{"compound": "H interstitial in amorphous In-Sn-Zn-O (In:Sn:Zn = 3:1:2)", "system": "mean over sites", "method": "HSE06 (relaxed in HSE06) + transition-state theory with r²SCAN prefactors", "remark": "a learned potential made the glass; not checked against measurements", "log10 of the lowest-barrier hop's rate per second (charge +1, the proton moves to another O, at 100 °C)": 5.8, "log10 of the lowest-barrier hop's rate per second (charge +1, the proton moves to another O, at 250 °C)": 7.8, "log10 of the lowest-barrier hop's rate per second (charge +1, the proton moves to another O, at 400 °C)": 9.0}
{"compound": "H interstitial near the m-ZrO2(001)/a-SiO2 interface", "system": "0.4 Å into the amorphous SiO2 from interface 1, bonded to 1 O at charge +1, bonded to 2 Zr at charge -1, Fermi level at the VBM of monoclinic ZrO2, against H2 molecules", "method": "HSE06 hybrid DFT", "remark": "one site in one model; the H stays a proton, with its electrons on the stack's own atoms; not checked against measurements", "formation energy (charge 0) [eV]": 1.26}